{"compound": "interstitial Cl in amorphous In-Ga-Zn oxide (In:Ga:Zn = 1:3:2)", "system": "at a site where it rests at charge -1 as a chloride ion, with Cl bonded to Ga at 2.42 Å, In at 2.70 Å, Zn at 2.78 Å, Fermi level at the conduction band minimum, against ½Cl2", "method": "HSE06", "remark": "a learned potential made the glass; not checked against measurements; one site in one model", "ΔE_f (charge -1) [eV]": -0.99}
{"compound": "Ni3Si", "space_group": "Pm-3m, no. 221", "system": "F diffusing interstitially", "method": "r2SCAN+rVV10 + harmonic transition-state theory on rescaled r2SCAN geometries and vibrations", "remark": "not checked against measurements; most of the impurity would be trapped at vacancies, so a measured diffusivity would be lower", "log10 of the diffusion coefficient in m²/s at 100 °C": -20.4, "log10 of the diffusion coefficient in m²/s at 400 °C": -14.0, "log10 of the diffusion coefficient in m²/s at 800 °C": -11.0, "apparent activation energy of the diffusion coefficient at 400 °C [eV]": 1.07, "common logarithm of the diffusion frequency factor D₀ in m²/s at 400 °C": -6.0}
{"compound": "amorphous Si3N4 surface with 4.3 NH2 nm⁻² and 4.3 NH nm⁻²", "system": "reaction [C2H3O2]* + HfCp(OMe)3 → OMe* + [C2H3O2]Hf(C5H5)(OMe)2 (HfCp(OMe)3 = (cyclopentadienyl)trimethoxohafnium) at a full inhibitor layer of acetic acid (bound by AcOH + NH2* → C2H3O2* + NH3; 4.3 per nm²), 1.16 nm² cell, gas at 10 Pa", "method": "transition-state theory on rev-vdW-DF2//r2SCAN+rVV10", "remark": "not checked against measurements; a higher saddle may lie on the way; from a constrained structure, not a true saddle; its edge-sharing tetrahedra may be unusually reactive; one patch of a glass that a learned potential made; the slab has a lower form; with estimated vibrations", "log k (base 10, k in s⁻¹) for the surface reaction from the adsorbed state at 250 °C": -0.7}
{"compound": "wurtzite Al0.67Sc0.33N alloyed with Y at 4.17% of the cation sites", "system": "stress-free, one quasi-random Al30Sc16Y2N48 cell, uniform polarization reversal through the layered hexagonal structure", "method": "PBEsol", "switched charge density along c divided by two (P_s) [μC cm⁻²]": 103.3}
{"compound": "calcium and tantalum co-doped AlN, hexagonal BN-like polymorph with planarity enforced, 33.3% and 16.7% of cation sites respectively", "system": "stress-free, one quasi-random Al24Ca16Ta8N48 cell", "method": "r2SCAN", "remark": "not checked against measurements", "unit-cell parameter a [Å]": 3.651, "c-axis lattice constant [Å]": 4.379}
{"compound": "dehydrated amorphous SiO2 with strained, exposed Si sites and 1.4 free OH/nm²", "system": "surface O atom (bonded to Si, and to Si of the adsorbate; 2.5 Å below the adsorbate-free surface's top heavy atom) beside reacted trisilylamine (split into H6NSi2 (on Si) and SiH3 (on O)), coverage 0.69 per nm²", "method": "r2SCAN on r2SCAN+rVV10 geometries", "remark": "one small patch, and a learned potential made the glass; the surface is metastable, as it has a lower form; other products may be lower", "ground-state q_Bader(O) [e]": -1.63, "Bader charge of O with the core hole (hole charge included) [e]": -0.92}
{"compound": "formation of MoO2(NH2)* and Cl* from MoO2(NH2)Cl* on the Mo/N-terminated β-Mo2N(001) slab", "method": "optB88-vdW//rev-vdW-DF2", "remark": "the same calculation in rev-vdW-DF2 missed its lab check; the program warned about an electronic state; the top lies below the separated reactants or products", "barrier height from the adsorbed reactant to the transition state [eV]": 0.42}
{"compound": "clean Cu(111) surface", "system": "(cyclopentadienyl)tris(dimethylamido)hafnium adsorbed on a full inhibitor layer of iodoethane (bound by EtI → C2H5* + I*; 2.7 per nm²), less one molecule per cell,, 1.48 nm² cell", "method": "transition-state theory on rev-vdW-DF2//r2SCAN+rVV10", "remark": "not checked against measurements; with estimated vibrations", "Arrhenius activation energy of molecular desorption at 250 °C [eV]": 0.84, "base-10 logarithm of the rate constant for desorption of the intact molecule in s⁻¹ at 150 °C": 9.1, "base-10 logarithm of the rate constant for desorption of the intact molecule in s⁻¹ at 250 °C": 11.0, "base-10 logarithm of the rate constant for desorption of the intact molecule in s⁻¹ at 350 °C": 12.3}
{"compound": "α-GeTe", "space_group": "R3m, no. 160", "system": "H replacing Te", "method": "r2SCAN+rVV10", "net atomic charge of H from Bader analysis, defect charge state +1 [e]": -0.37, "net atomic charge of H from Bader analysis, defect charge state -1 [e]": -0.34}
{"compound": "Ni", "space_group": "Fm-3m, no. 225", "system": "interstitial fluorine atom at the 1/2⟨110⟩ edge dislocation, Burgers vector 1/2⟨110⟩, line along ⟨112⟩, glide plane (111), one defect per 8.7 Å of line", "method": "RPBE", "remark": "the same calculation in r2SCAN missed its lab check", "defect–dislocation binding energy, positive for attraction [eV]": 1.53}
{"compound": "diamond-cubic Ge", "space_group": "Fd-3m", "system": "interstitial C, at the measured lattice, charge 0, Cs symmetry, local vibrational mode: the 2nd highest of 3", "method": "PBEsol", "remark": "the ground state's spin is unsure", "harmonic frequency calculated in the 64-atom host supercell with one k-point [cm-1]": 769}
{"compound": "Ga-site-doped GaN (P63mc, [Mg]/([Mg]+[Ga]) = 2.78%, N_Mg = 1.2×10²¹ cm⁻³)", "system": "periodic array of neutral dopants, at the undoped r2SCAN lattice, no spin-orbit coupling", "method": "r2SCAN", "remark": "not checked against measurements", "shift of the valence band maximum on doping, referenced to the host atomic cores [eV]": 0.061, "spectral weight P_Km(k) of the valence band edge state [%]": 94, "Mg share of the VB edge [%]": 0.5, "conduction-band shift ΔE_c relative to the undoped crystal, aligned at the host cores [eV]": 0.095, "spectral weight P_Km(k) of the conduction band edge state [%]": 99, "magnesium character of the conduction band edge [%]": 0.2}
{"compound": "the reaction CCHCHCCC* → CCHCHC* + C2* on Al/Ir-terminated IrAl(110)", "method": "optB88-vdW//rev-vdW-DF2", "remark": "not checked against measurements", "reaction energy with each species adsorbed separately [eV]": 0.24}
{"compound": "amorphous In-Ga-Zn oxide (In:Ga:Zn = 2:1:2)", "system": "O atom (bonded to 2 In, 1 Ga and 1 Zn; 2.68 Å from the defect) at interstitial H (charge -1; as a hydroxyl; nearest metals Zn at 2.4 Å, Ga at 2.5 Å, Ga at 2.6 Å, In at 2.8 Å and Ga at 2.8 Å)", "method": "HSE06 on r2SCAN geometries", "remark": "such values missed their lab check; a learned potential made the glass; the structure isn't a minimum in HSE06; it may ionize in a larger cell; metals trap two of the electrons, and in HSE06 such forms are almost never as stable as charge +1; includes a lasting rearrangement of the glass", "C_Q(¹⁷O) [MHz]": -2.85}
{"compound": "clean Mo(110) surface", "system": "tetrakis(dimethylamido)hafnium adsorbed on a full inhibitor layer of aniline (bound by aniline → C6H6N* + ½ H2; 2.6 per nm²), 1.54 nm² cell, gas at 10 Pa", "method": "transition-state theory on rev-vdW-DF2//r2SCAN+rVV10", "remark": "not checked against measurements; with estimated vibrations", "log10(equilibrium coverage) of the molecularly adsorbed species at 250 °C, as a fraction of sites and with reactions neglected": -8.8}
{"compound": "hydroxylated bixbyite In2O3(111), with 3.4 bridging OH per nm²", "system": "reaction OH* + aniline → NHPh* + H2O (surface group's replacement), 1.78 nm² cell", "method": "r2SCAN+rVV10", "remark": "not checked against measurements; the product isn't quite the equation's", "reaction energy after desorption of the gaseous product, relative to the separated reactants [eV]": 0.40, "reaction energy from separated reactants to adsorbed products, before desorption [eV]": -0.88, "product desorption energy [eV]": 1.27}